Simulation summary

Calculations on Cr1 Cu1 Se2(10-14) (space group R3m) (outermost layer half a layer of Cu, subsurface Se, from the bulk band edges) with r2SCAN yield an E<sub>vac</sub> − E<sub>CBM</sub> of 4.8 eV. With r2SCAN, we obtain for C4 Ta1 Ti5(100) (space group C2/m) (outermost layer Ti<sub>2</sub>C, subsurface TiTaC<sub>2</sub>) a WF of 3.5 eV.